Simulation summary

Task: estimate the r²SCAN+U result for Li₂Fe₃NbO₈ in Cc.
Answer: maximum on-site magnetic moment 3.96 μB, μ_0M 0.39 T and energy of the lowest non-ferromagnetic order relative to the ferromagnetic state -80 meV per magnetic atom

Q: What does r²SCAN+rVV10 give for Rb₂CrCl₄F₂ in I4/mmm?
A: The maximum on-site magnetic moment is 1.61 μB and the μ_0M is 0.00 T.

Task: estimate the DFT-PBE result for Fe₂F₇ in Imma.
Answer: maximum on-site magnetic moment 3.84 μB, μ_0M 0.08 T and energy of the lowest non-ferromagnetic order relative to the ferromagnetic state -125 meV per magnetic atom

Q: What does r²SCANh give for ZnFeCrO₄ spinel in Imma?
A: The maximum on-site magnetic moment is 4.00 μB, the μ_0M is 0.32 T and the energy of the lowest non-ferromagnetic order relative to the ferromagnetic state is -37 meV per magnetic atom.

Q: What does r²SCAN+U give for Sr₂MnPtO₆ in Fm3̄m?
A: The maximum on-site magnetic moment is 2.89 μB, the μ_0M is 0.40 T, the spin polarization ratio at the Fermi energy (absolute value) is 30 % and the energy of the lowest non-ferromagnetic order relative to the ferromagnetic state is 58 meV per magnetic atom.

Task: estimate the DFT-r2SCAN result for KMoF₄ in Fdd2.
Answer: maximum on-site magnetic moment 1.56 μB, μ_0M 0.00 T and energy of the lowest non-ferromagnetic order relative to the ferromagnetic state -26 meV per magnetic atom

Task: estimate the DFT-r2SCAN result for BaRuOsO6 in P2/m.
Answer: maximum on-site magnetic moment 1.21 μB and μ_0M 0.34 T

Task: estimate the DFT-HSE06 result for TiReF8 in Cmmm.
Answer: maximum on-site magnetic moment 1.38 μB and μ_0M 0.00 T

Task: estimate the DFT-r2SCAN result for CaCu₃S₄ in P3̄m1.
Answer: maximum on-site magnetic moment 0.11 μB, μ_0M 0.01 T and energy of the lowest non-ferromagnetic order relative to the ferromagnetic state 3 meV per magnetic atom

Q: What does r²SCAN+rVV10 give for manganese fluorosilicate in R3̄?
A: The maximum on-site magnetic moment is 4.27 μB, the μ_0M is 0.00 T and the energy of the lowest non-ferromagnetic order relative to the ferromagnetic state is -1 meV per magnetic atom.

Task: estimate the DFT-r2SCAN result for LaPd₃O₆ in C2/m.
Answer: maximum on-site magnetic moment 0.56 μB, μ_0M 0.00 T and energy of the lowest non-ferromagnetic order relative to the ferromagnetic state -6 meV per magnetic atom

Task: estimate the DFT-r2SCAN result for CaV₂F₆ in Fddd.
Answer: maximum on-site magnetic moment 2.22 μB, μ_0M 0.00 T and energy of the lowest non-ferromagnetic order relative to the ferromagnetic state -114 meV per magnetic atom